Computed values

[a collision-limit estimate on ωB97M(2)//PBE0-D3(BJ)] the gas-phase reaction TaBr5 → TaBr4 + Br (remark: not checked against measurements): log10 of an upper bound on the high-pressure rate constant in s⁻¹ at 200 °C = -13.2, log10 of an upper bound on the high-pressure rate constant in s⁻¹ at 300 °C = -7.9, log10 of an upper bound on the high-pressure rate constant in s⁻¹ at 400 °C = -4.3
[a collision-limit estimate on CCSD(T)//PBE0-D3(BJ)] gas-phase reaction SiEtF3 → SiF3 + Et (remark: not checked against measurements): log10 of an upper bound on the high-pressure rate constant in s⁻¹ at 200 °C = -25.5, log10 of an upper bound on the high-pressure rate constant in s⁻¹ at 300 °C = -17.6, log10 of an upper bound on the high-pressure rate constant in s⁻¹ at 400 °C = -12.1
[a collision-limit estimate on CCSD(T)//PBE0-D3(BJ)] gas-phase reaction AsF → As + F (remark: not checked against measurements): log10 of an upper bound on the high-pressure rate constant in s⁻¹ at 200 °C = -28.2, log10 of an upper bound on the high-pressure rate constant in s⁻¹ at 300 °C = -20.6, log10 of an upper bound on the high-pressure rate constant in s⁻¹ at 400 °C = -15.3
[a collision-limit estimate on ωB97M-V//PBE0-D3(BJ)] gas-phase reaction CoCl2 → CoCl + Cl (remark: not checked against measurements): log10 of an upper bound on the high-pressure rate constant in s⁻¹ at 200 °C = -28.9, log10 of an upper bound on the high-pressure rate constant in s⁻¹ at 300 °C = -21.0, log10 of an upper bound on the high-pressure rate constant in s⁻¹ at 400 °C = -15.4
[a collision-limit estimate on r2SCAN-D4//PBE0-D3(BJ)] gas-phase reaction Mo(tBu)F5 → MoF5 + tBu (remark: not checked against measurements): log10 of an upper bound on the high-pressure rate constant in s⁻¹ at 200 °C = 8.8, log10 of an upper bound on the high-pressure rate constant in s⁻¹ at 300 °C = 10.8, log10 of an upper bound on the high-pressure rate constant in s⁻¹ at 400 °C = 12.2
[a collision-limit estimate on ωB97M(2)//PBE0-D3(BJ)] gas-phase reaction AlCl3(C2H4) → AlCl3 + C2H4 (remark: not checked against measurements): log10 of an upper bound on the high-pressure rate constant in s⁻¹ at 200 °C = 11.1, log10 of an upper bound on the high-pressure rate constant in s⁻¹ at 300 °C = 12.1, log10 of an upper bound on the high-pressure rate constant in s⁻¹ at 400 °C = 12.7
[a collision-limit estimate on ωB97M(2)//PBE0-D3(BJ)] gas-phase reaction SbMe2(vinyl) → SbMe2 + vinyl (remark: not checked against measurements): log10 of an upper bound on the high-pressure rate constant in s⁻¹ at 200 °C = -12.9, log10 of an upper bound on the high-pressure rate constant in s⁻¹ at 300 °C = -7.4, log10 of an upper bound on the high-pressure rate constant in s⁻¹ at 400 °C = -3.5
[a collision-limit estimate on r2SCAN-D4//PBE0-D3(BJ)] gas-phase reaction Ca(allyl)2 → Ca(allyl) + allyl (remark: not checked against measurements): log10 of an upper bound on the high-pressure rate constant in s⁻¹ at 200 °C = -7.5, log10 of an upper bound on the high-pressure rate constant in s⁻¹ at 300 °C = -2.9, log10 of an upper bound on the high-pressure rate constant in s⁻¹ at 400 °C = 0.4
[a collision-limit estimate on PBE0-D3(BJ)] gas-phase reaction Cr(CO)5(OH2) → Cr(CO)5 + H2O (remark: not checked against measurements; a structure keeps a stray imaginary mode): log10 of an upper bound on the high-pressure rate constant in s⁻¹ at 200 °C = 8.7, log10 of an upper bound on the high-pressure rate constant in s⁻¹ at 300 °C = 10.0, log10 of an upper bound on the high-pressure rate constant in s⁻¹ at 400 °C = 11.0
[a collision-limit estimate on PBE0-D3(BJ)] the gas-phase reaction BH2(SMe) → BH2 + SMe (remark: not checked against measurements): log10 of an upper bound on the high-pressure rate constant in s⁻¹ at 200 °C = -32.8, log10 of an upper bound on the high-pressure rate constant in s⁻¹ at 300 °C = -23.9, log10 of an upper bound on the high-pressure rate constant in s⁻¹ at 400 °C = -17.6
[a collision-limit estimate on r2SCAN-D4//PBE0-D3(BJ)] gas-phase reaction Al(NEtMe)3 → Al(NEtMe)2 + NEtMe (remark: not checked against measurements): log10 of an upper bound on the high-pressure rate constant in s⁻¹ at 200 °C = -18.1, log10 of an upper bound on the high-pressure rate constant in s⁻¹ at 300 °C = -11.4, log10 of an upper bound on the high-pressure rate constant in s⁻¹ at 400 °C = -6.7
[a collision-limit estimate on ωB97M(2)//PBE0-D3(BJ)] gas-phase reaction SnH2I2 → SnH2I + I (remark: not checked against measurements): log10 of an upper bound on the high-pressure rate constant in s⁻¹ at 200 °C = -12.1, log10 of an upper bound on the high-pressure rate constant in s⁻¹ at 300 °C = -7.1, log10 of an upper bound on the high-pressure rate constant in s⁻¹ at 400 °C = -3.5
[a collision-limit estimate on ωB97M(2)//PBE0-D3(BJ)] gas-phase reaction Co(vtms)(CO)2(NO) → Co(vtms)(CO)(NO) + CO, vtms: vinyltrimethylsilane (remark: not checked against measurements; the functionals disagree widely; far from the other functionals): log10 of an upper bound on the high-pressure rate constant in s⁻¹ at 200 °C = -2.2, log10 of an upper bound on the high-pressure rate constant in s⁻¹ at 300 °C = 1.4, log10 of an upper bound on the high-pressure rate constant in s⁻¹ at 400 °C = 3.8
[a collision-limit estimate on CCSD(T)//PBE0-D3(BJ)] the gas-phase reaction SnMe3Et → SnMe2Et + Me (remark: not checked against measurements): log10 of an upper bound on the high-pressure rate constant in s⁻¹ at 200 °C = -14.1, log10 of an upper bound on the high-pressure rate constant in s⁻¹ at 300 °C = -8.4, log10 of an upper bound on the high-pressure rate constant in s⁻¹ at 400 °C = -4.5
[a collision-limit estimate on ωB97M(2)//PBE0-D3(BJ)] the gas-phase reaction AgCl(C2Me2) → AgCl + butyne, C2Me2: 2-butyne, butyne: 2-butyne (remark: not checked against measurements): log10 of an upper bound on the high-pressure rate constant in s⁻¹ at 200 °C = 3.8, log10 of an upper bound on the high-pressure rate constant in s⁻¹ at 300 °C = 6.1, log10 of an upper bound on the high-pressure rate constant in s⁻¹ at 400 °C = 7.7
[a collision-limit estimate on PBE0-D3(BJ)] gas-phase reaction WF6(PMe3) → WF6 + PMe3 (remark: not checked against measurements): log10 of an upper bound on the high-pressure rate constant in s⁻¹ at 200 °C = 10.4, log10 of an upper bound on the high-pressure rate constant in s⁻¹ at 300 °C = 11.7, log10 of an upper bound on the high-pressure rate constant in s⁻¹ at 400 °C = 12.5
[a collision-limit estimate on r2SCAN-D4//PBE0-D3(BJ)] gas-phase reaction FeCp2 → FeCp + Cp (remark: not checked against measurements; a ground state's spin is unsure): log10 of an upper bound on the high-pressure rate constant in s⁻¹ at 200 °C = -26.2, log10 of an upper bound on the high-pressure rate constant in s⁻¹ at 300 °C = -17.7, log10 of an upper bound on the high-pressure rate constant in s⁻¹ at 400 °C = -11.7
[a collision-limit estimate on ωB97M-V//PBE0-D3(BJ)] gas-phase reaction NbF4(NEt2) → NbF4 + NEt2 (remark: not checked against measurements): log10 of an upper bound on the high-pressure rate constant in s⁻¹ at 200 °C = -12.3, log10 of an upper bound on the high-pressure rate constant in s⁻¹ at 300 °C = -6.7, log10 of an upper bound on the high-pressure rate constant in s⁻¹ at 400 °C = -2.7
[a collision-limit estimate on PBE0-D3(BJ)] the gas-phase reaction ZrCp(OMe)3 → ZrCp(OMe)2 + OMe (remark: not checked against measurements): log10 of an upper bound on the high-pressure rate constant in s⁻¹ at 200 °C = -27.1, log10 of an upper bound on the high-pressure rate constant in s⁻¹ at 300 °C = -19.0, log10 of an upper bound on the high-pressure rate constant in s⁻¹ at 400 °C = -13.2
[a collision-limit estimate on CCSD(T)//PBE0-D3(BJ)] the gas-phase reaction SeH2 → SeH + H (remark: not checked against measurements): log10 of an upper bound on the high-pressure rate constant in s⁻¹ at 200 °C = -20.3, log10 of an upper bound on the high-pressure rate constant in s⁻¹ at 300 °C = -14.0, log10 of an upper bound on the high-pressure rate constant in s⁻¹ at 400 °C = -9.5
[a collision-limit estimate on ωB97M-V//PBE0-D3(BJ)] gas-phase reaction GaH2(vinyl) → GaH2 + vinyl (remark: not checked against measurements): log10 of an upper bound on the high-pressure rate constant in s⁻¹ at 200 °C = -20.6, log10 of an upper bound on the high-pressure rate constant in s⁻¹ at 300 °C = -13.9, log10 of an upper bound on the high-pressure rate constant in s⁻¹ at 400 °C = -9.1
[a collision-limit estimate on PBE0-D3(BJ)] gas-phase reaction GeH3F → GeH2F + H (remark: not checked against measurements): log10 of an upper bound on the high-pressure rate constant in s⁻¹ at 200 °C = -20.2, log10 of an upper bound on the high-pressure rate constant in s⁻¹ at 300 °C = -13.7, log10 of an upper bound on the high-pressure rate constant in s⁻¹ at 400 °C = -9.1
[a collision-limit estimate on ωB97M-V//PBE0-D3(BJ)] the gas-phase reaction Cu(hfac)(N2) → Cu(hfac) + N2, hfac: hexafluoroacetylacetonato (remark: not checked against measurements): log10 of an upper bound on the high-pressure rate constant in s⁻¹ at 200 °C = 9.7, log10 of an upper bound on the high-pressure rate constant in s⁻¹ at 300 °C = 11.0, log10 of an upper bound on the high-pressure rate constant in s⁻¹ at 400 °C = 11.9
[a collision-limit estimate on ωB97M(2)//PBE0-D3(BJ)] gas-phase reaction Ru(dmbd)(CO)3 → Ru(dmbd)(CO)2 + CO, dmbd: 2,3-dimethylbutadiene (remark: not checked against measurements): log10 of an upper bound on the high-pressure rate constant in s⁻¹ at 200 °C = -1.0, log10 of an upper bound on the high-pressure rate constant in s⁻¹ at 300 °C = 2.4, log10 of an upper bound on the high-pressure rate constant in s⁻¹ at 400 °C = 4.8
[a collision-limit estimate on r2SCAN-D4//PBE0-D3(BJ)] gas-phase reaction TiH(OMe)3 → TiH(OMe)2 + OMe (remark: not checked against measurements): log10 of an upper bound on the high-pressure rate constant in s⁻¹ at 200 °C = -27.7, log10 of an upper bound on the high-pressure rate constant in s⁻¹ at 300 °C = -19.5, log10 of an upper bound on the high-pressure rate constant in s⁻¹ at 400 °C = -13.7
[a collision-limit estimate on r2SCAN-D4//PBE0-D3(BJ)] the gas-phase reaction Mo(EtCp)(CO)2(NO) → Mo(CO)2(NO) + EtCp (remark: not checked against measurements): log10 of an upper bound on the high-pressure rate constant in s⁻¹ at 200 °C = -30.2, log10 of an upper bound on the high-pressure rate constant in s⁻¹ at 300 °C = -21.2, log10 of an upper bound on the high-pressure rate constant in s⁻¹ at 400 °C = -14.9
[a collision-limit estimate on CCSD(T)//PBE0-D3(BJ)] the gas-phase reaction HfCpEt3 → HfCpEt2 + Et (remark: not checked against measurements): log10 of an upper bound on the high-pressure rate constant in s⁻¹ at 200 °C = -14.0, log10 of an upper bound on the high-pressure rate constant in s⁻¹ at 300 °C = -8.1, log10 of an upper bound on the high-pressure rate constant in s⁻¹ at 400 °C = -4.0
[a collision-limit estimate on ωB97M(2)//PBE0-D3(BJ)] the gas-phase reaction SnMe2(NH2)2 → SnMe(NH2)2 + Me (remark: not checked against measurements): log10 of an upper bound on the high-pressure rate constant in s⁻¹ at 200 °C = -12.8, log10 of an upper bound on the high-pressure rate constant in s⁻¹ at 300 °C = -7.3, log10 of an upper bound on the high-pressure rate constant in s⁻¹ at 400 °C = -3.4
[a collision-limit estimate on ωB97M(2)//PBE0-D3(BJ)] gas-phase reaction SiH3(SiMe3) → SiH3 + SiMe3 (remark: not checked against measurements): log10 of an upper bound on the high-pressure rate constant in s⁻¹ at 200 °C = -17.9, log10 of an upper bound on the high-pressure rate constant in s⁻¹ at 300 °C = -11.6, log10 of an upper bound on the high-pressure rate constant in s⁻¹ at 400 °C = -7.2
[a collision-limit estimate on CCSD(T)//PBE0-D3(BJ)] gas-phase reaction TiCp2(OMe)2 → TiCp2(OMe) + OMe (remark: not checked against measurements): log10 of an upper bound on the high-pressure rate constant in s⁻¹ at 200 °C = -13.3, log10 of an upper bound on the high-pressure rate constant in s⁻¹ at 300 °C = -7.6, log10 of an upper bound on the high-pressure rate constant in s⁻¹ at 400 °C = -3.6
[a collision-limit estimate on ωB97M(2)//PBE0-D3(BJ)] gas-phase reaction MoF4Cl → MoF4 + Cl (remark: not checked against measurements): log10 of an upper bound on the high-pressure rate constant in s⁻¹ at 200 °C = -12.3, log10 of an upper bound on the high-pressure rate constant in s⁻¹ at 300 °C = -7.2, log10 of an upper bound on the high-pressure rate constant in s⁻¹ at 400 °C = -3.7
[a collision-limit estimate on PBE0-D3(BJ)] gas-phase reaction Zr(MeCp)(OMe)3 → Zr(MeCp)(OMe)2 + OMe (remark: not checked against measurements): log10 of an upper bound on the high-pressure rate constant in s⁻¹ at 200 °C = -27.1, log10 of an upper bound on the high-pressure rate constant in s⁻¹ at 300 °C = -19.0, log10 of an upper bound on the high-pressure rate constant in s⁻¹ at 400 °C = -13.3